Calculated properties

Calculations on 1/6[11-2](111) slip in Au (Fm-3m) (ε<sub>⊥</sub> = +3% (tension positive), energies as enthalpies at the resulting constant normal stress) with PBEsol on r²SCAN geometries (remark: not checked against measurements) yield an unstable stacking-fault energy, relaxed only along the normal of 51.9 mJ/m² and a generalized stacking fault energy (GSFE) at the end of the slip path, relaxed only normal to the fault plane of 14.2 mJ/m².
Calculations on an isolated neutral Sc–Bi atom pair (lowest-energy state found, with respect to the isolated atoms) with scalar-relativistic ωB97M-V (remark: not checked against measurements) yield a potential energy of interaction with the atoms 0.7 Å apart of 777.5 eV, a potential energy of interaction with the atoms 0.8 Å apart of 476.2 eV, a potential energy of interaction with the atoms 0.9 Å apart of 304.9 eV and a potential energy of interaction with the atoms 1 Å apart of 202.0 eV.